According to DD-PBE0 on HSE06 geometries, the Hf–Si complex (HfAl–SiAl) in wurtzite aluminum nitride (charge -1, spin 1/2, about Cs symmetry, nucleus: Al with 4 N at 1.88 to 1.90 Å, 5.5 Å from the atom with the most spin, mean of 2 alike) (remark: the isotropic part lacks core polarization) has an isotropic ²⁷Al HFCC of 6.72 MHz and a ²⁷Al anisotropic hyperfine constant b (A∥ = a + 2b) of 0.44 MHz.
At the PBEsol on HSE06 geometries level, the C–Ga complex (CAl–GaAl) in α-alumina (R-3c) (charge +2, spin 1/2, about C1 symmetry, nucleus: Al with 6 O at 1.86 to 2.02 Å, 2.02 Å from the atom with the most spin) (remark: the isotropic part lacks core polarization) shows an isotropic ²⁷Al HFCC of -10.5 MHz and a ²⁷Al anisotropic hyperfine constant b (A∥ = a + 2b) of 0.52 MHz.